Computed values

We ran LAK on r2SCAN geometries on an O atom (bonded to 1 In, 2 Ga and 1 Zn at 1.88 to 2.45 Å) in amorphous InGaZnO4 (cooled at 3 K/ps) (defect-free, quenched sample 1) (remark: such values missed their lab check; a learned potential made the glass) and found that its quadrupole coupling C_Q of ¹⁷O is -4.93 MHz.